Computed values

We ran transition-state theory on r2SCAN+rVV10 on the reaction O-[C3H9Si]* + Cu(hfac)2 → O-Cu(hfac)* + [C3H9Si]hfac (Cu(hfac)2 = bis(hexafluoroacetylacetonato)copper) at a full inhibitor layer of (dimethylamino)trimethylsilane (bound by SiMe3(NMe2) + H* → SiC3H9* + C2H7N; 2.8 per nm²), less one molecule per cell, on amorphous SiO2 with 4.1 OH per nm² (1.45 nm² cell, gas at 10 Pa) (remark: not checked against measurements; from a constrained structure, not a true saddle; one patch of a glass that a learned potential made; the slab has a lower form; with estimated vibrations) and found that its log10 of the prefactor of the reaction from the adsorbed state in s⁻¹ (250 °C) is 12.2 and its log10 of the rate constant of the reaction from the adsorbed state in s⁻¹ (250 °C) is -7.2.
When the reaction Ru(tmm)(CO)3 → Ru(tmm)(CO)2* + CO* (Ru(tmm)(CO)3 = tricarbonyl(trimethylenemethane)ruthenium) at a full inhibitor layer of dichlorodimethylsilane (bound by SiMe2Cl2 → SiC2H6Cl* + Cl*; 1.7 per nm²) on clean TiN(100) (surface cell area 1.78 nm², p = 10 Pa) is calculated with transition-state theory on rev-vdW-DF2//r2SCAN+rVV10 (remark: not checked against measurements; a higher saddle may lie on the way; its electronic state is in doubt; no saddle was found; the product can fall back, so it assumes a further step that takes 1 s; the products lie above the transition state; with estimated vibrations), the log10 of the net rate per site in s⁻¹, ignoring competing reactions (150 °C) is -13.9, the log10 of the net rate per site in s⁻¹, ignoring competing reactions (250 °C) is -13.9 and the log10 of the net rate per site in s⁻¹, ignoring competing reactions (350 °C) is -13.8.
We ran ωB97M-V//r2SCAN+rVV10 on the reaction Ru(chd)(CO)2* + H2 → Ru(chd)(CO)(H2)* + CO on Ru(chd)(CO)3-dosed a-HfO2, 6.7 OH/nm², i.e. Ru(chd)(CO)3 → Ru(chd)(CO)2* + CO (1.19 nm² of surface per supercell) (remark: not checked against measurements; one patch of a glass that a learned potential made) and found that its activation barrier (from the adsorbed state) is 1.43 eV, its transition-state energy (relative to the separated reactants) is 1.32 eV, its reaction energy (from the separated reactants to the adsorbed products) is 1.19 eV, its reaction energy (from the separated reactants to the separated products) is 1.28 eV and its desorption energy of the gaseous product is 0.10 eV.
When an inhibitor layer of butanethiol (bound by BuSH → C4H9S* + ½ H2) on Ru(0001) with 1 ML of H in fcc hollow sites (1.57 nm² slab cell, inhibitor loading 0.6 molecules/nm²) is calculated with r2SCAN+rVV10 (remark: this layer may not form), the mean length of the S-Ru bonds to the surface is 2.38 Å, the mean Bader charge of a molecule's largest adsorbed fragment is -0.14 e and the change in the cell's dipole moment from the uninhibited surface (positive if its positive end points outward) is 0.42 e Å.
We ran r2SCAN+rVV10 on the reaction [C6H6N]* + HfCp(OMe)3 → OMe* + [C6H6N]Hf(C5H5)(OMe)2 (HfCp(OMe)3 = (cyclopentadienyl)trimethoxohafnium) at a full inhibitor layer of aniline (bound by aniline → C6H6N* + ½ H2; 5.4 per nm²) on clean Cu(111) (1.48 nm² of surface per supercell) (remark: not checked against measurements; a surface atom is drawn up, over an unknown barrier) and found that its reaction energy (from the separated reactants to the separated products) is 2.43 eV.
We ran transition-state theory on optB88-vdW//r2SCAN+rVV10 on the reaction Hf(OiPr)4 → C12H27HfO4* + H* (by C-H scission; Hf(OiPr)4 = tetraisopropoxohafnium) at a full inhibitor layer of butanethiol (bound by BuSH → C4H9S* + ½ H2; 6.1 per nm²) on bare W(110) (1.48 nm² cell, gas at 10 Pa) (remark: not checked against measurements; from a constrained structure, not a true saddle; the inhibitors move aside, over an unknown barrier; with estimated vibrations) and found that its Arrhenius activation energy of the reaction from the adsorbed state (250 °C) is 4.65 eV, its log10 of the rate constant of the reaction from the adsorbed state in s⁻¹ (250 °C) is -35.1 and its log10 of the reaction probability per collision (250 °C) is -46.3.
We ran rev-vdW-DF2//r2SCAN+rVV10 on the reaction MoF6 → MoF5* + F* (with one of the surface's O pulled off it and onto the Mo) on a-InGaZnO4 (6.9 OH/nm²) (1.16 nm² of surface per supercell) (remark: not checked against measurements; one patch of a glass that a learned potential made; other bonds change too; the slab has a lower form) and found that its reaction energy (from the separated reactants to the adsorbed products) is -1.87 eV.
When the reaction Si-H* + SiCl4 → Si-Cl* + SiHCl3 on Si0.5Ge0.5(100)-(2×1), with one H on each dimer atom (1.22 nm² cell, gas at 10 Pa) is calculated with transition-state theory on HSE06-D3(BJ)//r2SCAN+rVV10 (remark: r2SCAN+rVV10 missed its lab check on sticking probabilities; one random arrangement of the alloy; with estimated vibrations), the log10 of the net rate per site in s⁻¹, ignoring competing reactions (150 °C) is -12.8, the log10 of the net rate per site in s⁻¹, ignoring competing reactions (250 °C) is -10.3, the log10 of the net rate per site in s⁻¹, ignoring competing reactions (350 °C) is -8.6 and the log10 of the net rate per site in s⁻¹, ignoring competing reactions (450 °C) is -7.3.
We ran r2SCAN+rVV10 on H2 adsorbed on amorphous Si3N4 with 4.3 NH2 and 4.3 NH per nm², carrying the product of N-H* + MoO2(acac)2 → N-MoO2(acac)* + Hacac (2.33 nm² of surface per supercell) (remark: one patch of a glass that a learned potential made; the precursor's own reaction is doubtful; the reference surface relaxed to a lower form; the slab has a lower form) and found that its shortest distance from the molecule's H to the surface's O is 2.82 Å and its net Bader charge of the adsorbed molecule is 0.00 e.
We ran transition-state theory on HSE06-D3(BJ)//r2SCAN+rVV10 on the reaction O-H* + SiHCl3 → O-SiHCl2* + HCl on a-Al2O3 (7.2 OH/nm²) (surface cell area 1.11 nm², p = 10 Pa) (remark: r2SCAN+rVV10 missed its lab check on sticking probabilities; a lower path may exist; an adduct forms first, over the path's highest saddle; includes a surface proton's move; one patch of a glass that a learned potential made; other bonds change too; the slab has a lower form) and found that its log10 of the rate constant of the reaction from the adsorbed state in s⁻¹ (250 °C) is 11.5.
We ran r2SCAN+rVV10 on the reaction Ru(acac)(CO)2* + H2 → RuH(CO)2* + Hacac on amorphous Ta2O5 with 4.7 OH per nm², carrying the product of O-H* + Ru(acac)2(CO)2 → O-Ru(acac)(CO)2* + Hacac (1.27 nm² of surface per supercell) (remark: one patch of a glass that a learned potential made; the precursor's own reaction is doubtful; the reference surface relaxed to a lower form; the slab has a lower form) and found that its Bader charge of the reacting Ru atom at the transition state is 1.35 e.
We ran HSE06-D3(BJ)//r2SCAN+rVV10 on the reaction O-H* + RuCp2 → O-Ru(C5H5)* + CpH (RuCp2 = bis(cyclopentadienyl)ruthenium) on amorphous MoO3 slab with a surface OH density of 4.1 per nm², modeling the native oxide on molybdenum (1.46 nm² of surface per supercell) (remark: not checked against measurements; its electronic state is in doubt; one patch of a glass that a learned potential made) and found that its reaction energy (from the separated reactants to the separated products) is 0.53 eV.